DFT results

With DFT (LDA), we obtain for Be-substituted rocksalt MgO (8 Be_Mg per 16-f.u. cell) (lowest arrangement found, stress-free, space group I41/a, pseudocubic axes a ≤ b ≤ c) (remark: the same calculation in r2SCAN+rVV10 missed its lab check; the rock-salt cell is probably only metastable; the rock-salt cell is far from its ideal form) a wavenumber of the soft transverse optical phonon polarised along a of 127 cm^-1, a soft-mode frequency along the b axis of 205 cm^-1, a soft TO mode frequency for E ∥ c of 205 cm^-1, a soft-mode dielectric strength normalised to the sum over all polar phonons (E ∥ a) of 0.27, a soft-mode fraction of the ionic dielectric constant along b of 0.11 and a ratio of the soft-mode dielectric strength to the ionic permittivity along c of 0.11. Calculations on BaTiO3 (perovskite, 8 f.u.) with 1 In-for-Ti and 1 Nb-for-Ti substitutions (lowest arrangement found, stress-free, space group Cm, pseudocubic axes a ≤ b ≤ c) with r2SCAN+rVV10 (remark: this method missed its lab check; the cell is polar, so this may be a frozen ferroelectric's response) yield a wavenumber of the soft transverse optical phonon polarised along a of 116 cm^-1, a soft-mode frequency along the b axis of 116 cm^-1, a soft TO mode frequency for E ∥ c of 170 cm^-1, a soft-mode dielectric strength normalised to the sum over all polar phonons (E ∥ a) of 0.12, a soft-mode fraction of the ionic dielectric constant along b of 0.12 and a ratio of the soft-mode dielectric strength to the ionic permittivity along c of 0.24. With DFT (PBEsol), we obtain for rock-salt MgO with 1 B in place of Mg and 1 Li in place of Mg in a 16 f.u. cell (lowest arrangement found, stress-free, space group Cm, pseudocubic axes a ≤ b ≤ c) (remark: the same calculation in r2SCAN+rVV10 missed its lab check) a wavenumber of the soft transverse optical phonon polarised along a of 427 cm^-1, a soft-mode frequency along the b axis of 427 cm^-1, a soft TO mode frequency for E ∥ c of 379 cm^-1, a soft-mode dielectric strength normalised to the sum over all polar phonons (E ∥ a) of 0.12, a soft-mode fraction of the ionic dielectric constant along b of 0.12 and a ratio of the soft-mode dielectric strength to the ionic permittivity along c of 0.21. With DFT (PBEsol), we obtain for anatase TiO2 co-doped with 1 La on Ti and 1 Cl on O sites per 16 formula units (lowest arrangement found, stress-free, space group P1, the ideal anatase cell's axes a ≤ b) (remark: the same calculation in r2SCAN+rVV10 missed its lab check; the cell is polar, so this may be a frozen ferroelectric's response) a wavenumber of the soft transverse optical phonon polarised along a of 249 cm^-1, a soft-mode frequency along the b axis of 60 cm^-1, a soft TO mode frequency for E ∥ c of 266 cm^-1, a soft-mode dielectric strength normalised to the sum over all polar phonons (E ∥ a) of 0.10, a soft-mode fraction of the ionic dielectric constant along b of 0.11 and a ratio of the soft-mode dielectric strength to the ionic permittivity along c of 0.10. Calculations on a perovskite SrZrO3 supercell of 8 formula units with 1 Zr replaced by Ca and 1 O removed (lowest arrangement found, stress-free, space group P1, pseudocubic axes a ≤ b ≤ c) with DFT (LDA) (remark: the same calculation in r2SCAN+rVV10 missed its lab check; the cell is polar, so this may be a frozen ferroelectric's response) yield a wavenumber of the soft transverse optical phonon polarised along a of 35 cm^-1, a soft-mode frequency along the b axis of 52 cm^-1, a soft TO mode frequency for E ∥ c of 212 cm^-1, a soft-mode dielectric strength normalised to the sum over all polar phonons (E ∥ a) of 0.36, a soft-mode fraction of the ionic dielectric constant along b of 0.10 and a ratio of the soft-mode dielectric strength to the ionic permittivity along c of 0.11. Calculations on a rutile TiO2 supercell (8 formula units) containing 2 interstitial Li plus 2 Ga substituting for Ti (lowest arrangement found, stress-free, space group C2, the ideal rutile cell's axes a ≤ b) with DFT (LDA) (remark: the same calculation in r2SCAN+rVV10 missed its lab check; functionals give different forms of the rutile cell; undoped rutile TiO2 comes out much too soft) yield a wavenumber of the soft transverse optical phonon polarised along a of 139 cm^-1, a soft-mode frequency along the b axis of 210 cm^-1, a soft TO mode frequency for E ∥ c of 109 cm^-1, a soft-mode dielectric strength normalised to the sum over all polar phonons (E ∥ a) of 0.15, a soft-mode fraction of the ionic dielectric constant along b of 0.60 and a ratio of the soft-mode dielectric strength to the ionic permittivity along c of 0.11. With r2SCAN+rVV10, we obtain for a rocksalt MgO/ZnO (001) superlattice (3 and 1 cation planes in turn, stress-free, space group P4/mmm, pseudocubic axes a ≤ b) (remark: this method missed its lab check) a wavenumber of the soft transverse optical phonon polarised along a of 362 cm^-1, a soft-mode frequency along the b axis of 362 cm^-1, a soft TO mode frequency for E ∥ c of 242 cm^-1, a soft-mode dielectric strength normalised to the sum over all polar phonons (E ∥ a) of 0.71, a soft-mode fraction of the ionic dielectric constant along b of 0.71 and a ratio of the soft-mode dielectric strength to the ionic permittivity along c of 0.20. With DFT (LDA), we obtain for anatase TiO2 co-doped with 1 Pb on Ti and 2 F on O sites per 16 formula units (lowest arrangement found, stress-free, space group P-4m2, the ideal anatase cell's axes a ≤ b) (remark: the same calculation in r2SCAN+rVV10 missed its lab check) a wavenumber of the soft transverse optical phonon polarised along a of 239 cm^-1, a soft-mode frequency along the b axis of 239 cm^-1, a soft TO mode frequency for E ∥ c of 264 cm^-1, a soft-mode dielectric strength normalised to the sum over all polar phonons (E ∥ a) of 0.16, a soft-mode fraction of the ionic dielectric constant along b of 0.16 and a ratio of the soft-mode dielectric strength to the ionic permittivity along c of 0.14.